In-Zn-O in the amorphous phase (In:Zn at. ratio 1:3), O atom (bonded to 1 In and 3 Zn; 3.17 Å from the defect) at an O vacancy holding one H (charge -1; as H on metal; the missing O was bonded to 2 In and 2 Zn; nearest metals Zn at 2.1 Å, In at 2.2 Å, In at 2.3 Å, Zn at 2.8 Å and Zn at 3.0 Å) / HSE06 on r2SCAN geometries (remark: such values missed their lab check; a learned potential made the glass; it may ionize in a larger cell; metals trap two of the electrons, and in HSE06 such forms are almost never as stable as charge +1; the sign means little, as η is near 1) / quadrupole coupling C_Q of ¹⁷O 2.35 MHz